1. AuHfLi$_2$ (F$\bar{4}$3m, no. 216): hybrid DFT (HSE06) theoretical band gap 0.00 eV
2. AuBiO$_2$ (C2/m, no. 12): revPBE0 theoretical band gap 2.84 eV
3. Mg$_2$S$_4$SeZn$_3$ (R3m, no. 160): PET-OMAD-S (machine-learned potential) shear modulus (Hill average) 22.94 GPa, Young's modulus (Hill average) 61.47 GPa, elastic constant C11 99.82 GPa, elastic constant C12 50.77 GPa, elastic constant C13 39.99 GPa, elastic constant C33 114.6 GPa
4. InKMg$_2$S$_4$ (I$\bar{4}$2m, no. 121), on the lattice of Mg2AgInS4: r2SCAN+D4 (remark: without LO-TO splitting) highest zone-center phonon frequency 405 cm⁻¹